near-interfacial C-site Si in the SiO2/4H-SiC(11-20) system, 0.3 Å into the 4H-SiC from interface 2, at a site bonded to 1 O + 3 Si by TASK (remark: one site in one model; one charge is only metastable; includes a wider rearrangement of the stack; its depth differs with its charge; the same calculation in HSE06 missed its lab check) -> thermodynamic charge-state transition energy (0/-1) measured from the valence band top of 4H-SiC 3.91 eV